Computed values

Hf<sub>5</sub>Ge<sub>3</sub>B in P6<sub>3</sub>/mcm was studied in r2SCAN, where its magnetic moment per atom equals 0.00 μB/atom. Al<sub>2</sub>CS in P-4m2 was studied in r2SCAN, where its magnetic moment per atom equals 0.00 μB/atom. Cu<sub>3</sub>(SeO<sub>3</sub>)<sub>2</sub>F<sub>2</sub> in C2/m was studied in r2SCAN+U+rVV10, where its magnetic moment per atom equals 0.00 μB/atom. Ca<sub>5</sub>Y<sub>3</sub>Mn<sub>3</sub>Ti<sub>5</sub>O<sub>24</sub> in P1 was studied in r2SCAN (remark: the magnetic order is undecided), where its magnetic moment per atom equals 0.30 μB/atom. Within r2SCAN+rVV10, MgHgSeS in R3m is found to have a magnetic moment per atom of 0.00 μB/atom. Within r2SCAN+U, Li4Ni3Ti3Sb2O16 in Cm is found to have a magnetic moment per atom of 0.00 μB/atom. Y<sub>2</sub>CTe in P6<sub>3</sub>/mmc was studied in r2SCAN, where its magnetic moment per atom equals 0.00 μB/atom. Co<sub>2</sub>FeO<sub>4</sub> (iron cobaltite) in Imma was studied in r2SCAN, where its magnetic moment per atom equals 0.29 μB/atom. In the lab, Co2FeO4 (spinel, Fd-3m) shows a saturation moment per atom of 0.14 μB (0 K).